Computed values

[HSE06@PBE] antifluorite Li2S (Fm-3m): calculated band gap = 4.30 eV
[DFT-LDA] CaScGeH (P-6m2): calculated band gap = 0.00 eV
[PBE0] rock-salt PbTe: calculated band gap = 1.42 eV [experiment: band gap 0.29 eV (NaCl type, at L)]
[LAK] SrZn5 (P6/mmm): calculated band gap = 0.00 eV
[r2SCAN meta-GGA] NbW2CN2 (P-6m2): calculated band gap = 0.00 eV
[HSE06@PBE] 2H-ZnS, ε = -3% along [0001], all other strain components zero: calculated band gap = 3.64 eV [experiment: unstrained ZnS (2H, P63mc): band gap 3.91 eV (2 K, gap at Gamma)]
[PBE0@PBE] B1 SrO, at 12 gigapascals: calculated band gap = 5.69 eV [experiment: SrO (NaCl type, Fm-3m) at ambient pressure: band gap 6.0 eV (approximate)]
[GLLB-SC] zinc-blende CdSe (F-43m), +2.4% biaxial strain in the (001) plane, other dimensions held: calculated band gap = 1.26 eV [experiment: unstrained CdSe (zincblende, F-43m): band gap 1.7 eV (300 K)]